Task: estimate the TASK result for V_O near the m-HfO2(001)/a-SiO2 interface (z = 6.2 Å into amorphous SiO2, with z = 0 at interface 1) (remark: one site in one model; one charge is only metastable; includes a wider rearrangement of the stack; the same calculation in HSE06 missed its lab check).
Answer: ε(+2/+1) − E_VBM (monoclinic HfO2) 6.56 eV